First-principles data

We ran r²SCAN molecular dynamics on one impact of a neutral 25 eV Ar atom on α-cristobalite SiO₂(101) with 2.4 OSiMe3 and 2.4 OH per nm² (incident along the normal, on a line that passes 1.79 Å from H 0.4 Å above the top and 1.19 Å from H 0.1 Å below the top, slab at 0 K, depths below the host's highest atom, negative above it) (remark: the total energy wasn't well conserved; one trajectory, not a mean) and found that its instantaneous projectile kinetic energy (t = 38.1 fs) is 20.15 eV, its instantaneous projectile kinetic energy (t = 44.5 fs) is 19.60 eV, its instantaneous projectile kinetic energy (t = 61.5 fs) is 4.50 eV, its instantaneous projectile kinetic energy (t = 83.7 fs) is 1.29 eV, its instantaneous projectile kinetic energy (t = 158.7 fs) is 1.06 eV and its instantaneous projectile kinetic energy (t = 259.2 fs) is 0.96 eV. When one impact of a neutral 50 eV Ne atom on clean (100) surface of silicon with buckled dimers in a p(2×2) arrangement (perpendicular incidence, nominal impact point 0.1 Å from the topmost Si, incidence axis 0.10 Å from Si in the top layer and 1.82 Å from Si 1.4 Å below that layer, T_s = 0 K, depth zero at the host's topmost atom and increasing into the bulk) is calculated with r²SCAN molecular dynamics (remark: the pseudopotentials make the closest collision's repulsion too low; one trajectory, not a mean), the instantaneous projectile kinetic energy (t = 0.6 fs) is 49.95 eV, the instantaneous projectile kinetic energy (t = 3.6 fs) is 49.68 eV, the instantaneous projectile kinetic energy (t = 6.6 fs) is 48.29 eV, the instantaneous projectile kinetic energy (t = 9.6 fs) is 42.33 eV, the instantaneous projectile kinetic energy (t = 13.3 fs) is 6.00 eV and the instantaneous projectile kinetic energy (t = 16.6 fs) is 1.05 eV. We ran r²SCAN molecular dynamics on one impact of a neutral 15 eV Ar atom on rearranged form of bare β-Si3N4(0001) (incident along the normal, aimed at a point 0.1 Å from the highest atom, which is N, on a line that passes 0.10 Å from N at the top and 1.47 Å from Si 0.6 Å below the top, slab at 0 K, depths below the host's highest atom, negative above it) (remark: one trajectory, not a mean) and found that its instantaneous projectile kinetic energy (t = 111.8 fs) is 3.30 eV, its instantaneous projectile kinetic energy (t = 125.8 fs) is 4.13 eV, its instantaneous projectile kinetic energy (t = 139.8 fs) is 4.46 eV and its instantaneous projectile kinetic energy (t = 153.8 fs) is 4.52 eV.